At the LDA level, MoSi4Ti (space group F222) shows a formation energy of -0.56 eV per atom.